Computed values

| crystal | space group | theory | computed band gap [eV] |
|---|---|---|---|
| cubic ordered Ga0.25Al0.75P | P-43m, #215 | HSE06 | 2.3 |